Calculated properties

compound  space group  theory  remark  γ_surf [J/m2]
(3 1 1)-oriented lacunar spinel AlMo4S8 surface  F-43m  DFT-r2SCAN  -  0.8
(0 0 1)-oriented MgCdGe2P4 surface  I-4  DFT-r2SCAN  may be polar  0.9